compound & symmetry & system & method & remark & result \\
\hline
CoRhBaAs2 & I-4m2 & - & HSE06 hybrid DFT & without LO-TO splitting & highest optical phonon frequency at Γ 283 cm-1 \\
B5N4As & Imm2 & - & PET-OMat-S (machine-learned potential) & - & ΔHf -0.58 eV per atom \\
KBaTa2O6 & Fm-3m & - & r2SCAN meta-GGA & - & cell length a 8.084 Å; density ρ 7.974 g/cm3; mean nearest-neighbour distance 2.189 Å \\
YC6 & R-3m & using the CaC6 cell parameters & r2SCAN+SOC & - & electronic DOS in a window of about ±0.2 eV centered on the Fermi energy 0.217 states/eV per atom \\
AlNi5 & Cmmm & - & HSE06 hybrid DFT & doubtful & ΔHf -0.32 eV per atom \\
GeBi2Te4 & R-3m & -1% uniaxial strain parallel to [0001] & r2SCAN+rVV10 & - & strain energy per atom 0.322 meV/atom; applied uniaxial stress (σ > 0 for tension) -0.321 GPa \\
IrSnTe4 & C2/m & +4.5% uniaxial strain along [001], other dimensions held & HSE06 hybrid DFT & - & calculated band-gap energy 0.00 eV \\
Ba2OTe & P4/nmm & - & MS-B86bl & - & ΔHf -2.24 eV per atom \\
SrThCl6 & R-3 & +1.5% shear strain between [11-20] and [0001] & MS0 & - & strain energy per atom 0.256 meV/atom; stress in shear 0.163 GPa \\
Ag2TlBiI4Br2 & P1 & - & DFT (PBEsol) & - & ΔHf -0.58 eV per atom \\
PbCa2S3 & P-3m1 & - & HSE06 hybrid DFT & - & ΔHf -1.70 eV per atom \\
NbTaSrCa3O9 & P3m1 & - & r2SCAN meta-GGA & - & ΔHf -3.08 eV per atom \\
PtSn2Se6 & P-31m & - & GLLB-SC & - & calculated lowest direct band-gap energy E_dir 1.648 eV \\
Al2PdCuTa2 & C2/m & - & HSE06 hybrid DFT & - & calculated band-gap energy 0.00 eV \\
Na2RbKS2 & P4mm & - & DFT-LDA & - & mean atomic volume 24.8 Å3/atom \\
Sn2Be2PAs3 & C2 & +1.5% equibiaxial strain in (001) & HSE06 hybrid DFT & - & calculated lowest direct band-gap energy E_dir 1.534 eV; strain energy per atom 4.312 meV/atom; avg. in-plane stress (+ = tension) 2.106 GPa \\
Zn5S2Se3 & I-4m2 & - & r2SCAN meta-GGA & - & ΔHf -0.90 eV per atom \\
Ni4SiGe & Imma & - & HSE06 hybrid DFT & - & electronic DOS in a window of about ±0.4 eV centered on the Fermi energy 0.183 states/eV per atom \\
InTi2ScC & P4/mmm & - & N12 & - & mean atomic volume 15.7 Å3/atom \\
Ga2SSe2 & Imm2 & - & r2SCAN meta-GGA & - & mean atomic volume 24.3 Å3/atom \\
Mn2Sr2OTe2F2 & I4/mmm & [110] axis strained by -1.5%, remaining dimensions unchanged & LDA+U & - & magnetic moment per atom 0.00 μB per atom \\
NiCoNbSi2 & I-4m2 & - & r2SCAN meta-GGA & - & ΔHf -0.54 eV per atom \\
ZnCuTi2 & Cmmm & - & r2SCAN+rVV10 & - & magnetic moment per atom 0.42 μB per atom \\
AlGa2B2Sb5 & R3m & - & r2SCAN meta-GGA & - & mean atomic volume 24.6 Å3/atom \\
YScAl2N4 & C2/m & - & r2SCAN meta-GGA & doubtful & electron effective mass 0.36 m_0 \\
Ag2Ba2IBr5 & Cm & - & PET-OMat-S (machine-learned potential) & - & transverse elastic wave velocity in the polycrystal 1.250 km s⁻¹; elastic-constant Debye temperature TD 125.6 K \\
Al2In2PAs3 & P-4m2 & - & PBEsol0 & - & calculated lowest direct band-gap energy E_dir 2.294 eV \\
Al3CuSc3Si2 & P-62m & - & optB88-vdW & - & electronic DOS in a window of about ±0.2 eV centered on the Fermi energy 0.527 states/eV per atom \\
ZnHg2MgTe4 & R3m & - & MACE-MPA-0 (machine-learned potential) & - & incompressibility 36 GPa \\
HgCd2SeTe2 & Imm2 & - & DFT-LDA & - & lowest optical phonon frequency at Γ (imaginary shown as negative) 25.73 cm-1 \\
Al2InScN4 & P-4m2 & - & SCAN & - & electron effective mass 0.29 m_0 \\
copper aluminum disulfide & P63/mmc & +2.4% uniaxial strain parallel to [11-20] & GAM & - & strain energy per atom 2.544 meV/atom; applied uniaxial stress (σ > 0 for tension) 1.879 GPa \\